Al7BN8 in Cm, Sb_Al, site 4b at 0.34 0.24 0.17
functional: r2SCAN with HSE06 band edges
trap level Et − Ev (+2/+1): 2.77 eV
trap depth Ec − Et (+2/+1): 2.31 eV
trap level Et − Ev (+1/0): 2.97 eV
donor ionization energy (+1/0): 2.12 eV
trap level Et − Ev (0/−2): 4.54 eV
trap depth Ec − Et (0/−2): 0.54 eV

La(CN2)Cl in P21/m, Mg on La's site
functional: r2SCAN with HSE06 band edges
remark: further charges may be stable
zero-phonon energy for electron capture at a centre of charge 0: 3.68 eV
lattice reorganization energy λ (e⁻ capture, initial q = 0): 0.77 eV
⟨ħω⟩ (e⁻ capture, initial q = 0): 58 meV
lower bound to the Huang-Rhys S factor for electron capture at a centre in charge state 0: 13.1
classical nonradiative multiphonon (NMP) barrier for electron capture in charge state 0: 2.78 eV
vertical emission energy for radiative electron capture by the 0 state: 2.92 eV

Ta2C in Pnnm
functional: r2SCAN
density of states at the Fermi level with spin-orbit coupling: 0.19 per eV per atom
atomisation energy per atom including spin-orbit effects: 8.21 eV atom⁻¹
lab value: Ta2C (hexagonal): cohesive energy = 8.58 eV per atom (atomization energy from thermochemical data at 298 K)

LaAgAs2(120) surface in Pbcm, top layer As, then As and La
functional: r2SCAN
directionally averaged tensile surface stress: 0.8 N/m

CaIrO3 in P6322, (10-10) surface, ending in Ca over 2 O
functional: r2SCAN
Ca surface-atom displacement along the outward normal, referenced to the slab center: -0.24 Å

cubic In2O3, (Ti_In + O_i) complex
functional: HSE06
trap level Et − Ev (+2/+1): 0.51 eV
trap depth Ec − Et (+2/+1): 2.09 eV
trap level Et − Ev (+1/−1): 2.18 eV
trap depth Ec − Et (+1/−1): 0.42 eV

FeAl2(010) surface in Fddd, top layer Al, then Fe, from the bulk band edges
functional: r2SCAN
CBM depth below vacuum: 4.50 eV

LiLa4NiO8 in Cmmm, (131) surface, ending in half a plane of O over 2 La, from the bulk band edges
functional: HSE06
CBM depth below vacuum: 2.84 eV

CdPdF6 in R-3, H_i, in the growth that favours it most
functional: r2SCAN with HSE06 band edges
defect formation energy of the +1 charge state for EF at the valence band edge: -1.54 eV
defect formation energy of the 0 charge state for EF at the valence band edge: 0.91 eV
defect formation energy of the -1 charge state for EF at the valence band edge: 4.30 eV

LaBiO4 in C2/c, Mg_La
functional: HSE06
trap level Et − Ev (+3/+2): 1.10 eV
trap depth Ec − Et (+3/+2): 1.35 eV
trap level Et − Ev (+2/+1): 1.15 eV
trap depth Ec − Et (+2/+1): 1.30 eV
trap level Et − Ev (+1/−1): 1.26 eV
trap depth Ec − Et (+1/−1): 1.19 eV

Ba6Ag2N(001) surface in P21/c, top layer 2 Ba, then N, 2 Ba, Ba, 2 Ag, Ba and 2 Ba
functional: r2SCAN
work function Φ: 2.33 eV

α-quartz SiO2, (S_O + O_i) complex
functional: HSE06
remark: shallow levels aren't counted
lowest stable net charge: -2 e

Ba3Sr4O7(001) surface in Immm, top layer half a plane of BaO, then SrO, from the bulk band edges
functional: HSE06
CBM depth below vacuum: -0.11 eV

Y2Ag3BiS6 in C2/m, (20-1) surface, ending in half a plane of Ag over Ag and 3 S
functional: r2SCAN
calculated surface band gap: 1.52 eV

CuMg9O10(113) surface in C2/m, top layer CuMg9O10, then CuMg9O10, from the bulk band edges
functional: r2SCAN
IP: 3.96 eV

beta-Ga2O3 in C2/m, Ge on Ga's site next to interstitial O
functional: HSE06
Eb for (Ge_Ga–O_i)^+2 formed from Ge_Ga^+1 + O_i^+1 (energy cost of separating the pair): -0.61 eV
Eb for (Ge_Ga–O_i)^+1 formed from Ge_Ga^+1 + O_i^0 (energy cost of separating the pair): -0.01 eV
Eb for (Ge_Ga–O_i)^-1 formed from Ge_Ga^+1 + O_i^-2 (energy cost of separating the pair): 1.20 eV

Sr4Hf2.714Ti0.286O10 in I4/mmm, random alloy
functional: r2SCAN
alloy formation energy relative to the end members: -8.9 meV atom⁻¹
Ω (regular solution model): -0.588 eV per shared site
density ρ: 6.94 g/cm3
excess volume over the linear Vegard interpolation between end members: -0.7 %

2H-MoS2 in P63/mmc, (F_S + Se_S) complex
functional: HSE06
remark: F_S–Se_S(0) has its parts in two layers
Eb for EF = Ev + Eg/2 (energy cost of separating the pair): 0.01 eV
Eb for neutral defects (energy cost of separating the pair): 0.01 eV

zinc-blende GaAs in F-43m, interstitial W
functional: DD-RSH-CAM
emission linewidth at 300 K for electron capture by the +2 charge state: 0.19 eV

BaSi2O2N2(100) surface in Pbcn, top layer half a plane of Ba, then O
functional: r2SCAN
surface energy per unit area: 0.73 J m-2

GaSb, (Be_Ga + V_Sb) complex
functional: r2SCAN
trap level Et − Ev (+2/0): -0.12 eV

ScSbSe in P4/nmm, dilute Al solute
functional: r2SCAN
remark: it replaces Sb
ΔH_soln (at solute saturation): 1.16 eV
relaxation volume ΔV_rel: -5.3 Å³ per solute atom

Tm4O4(BO3)Cl in P21/c, N_O, site 4e at 0.27 0.11 0.96
functional: r2SCAN with HSE06 band edges
remark: 4f levels left out
acceptor ionization energy (0/−1): 2.43 eV
trap depth Ec − Et (0/−1): 4.11 eV

C in Fd-3m, (P_C + H_i) complex
functional: HSE06
remark: P_C–H_i(+2) is lower with its parts further apart
trap level Et − Ev (+2/+1): 0.56 eV
trap depth Ec − Et (+2/+1): 4.75 eV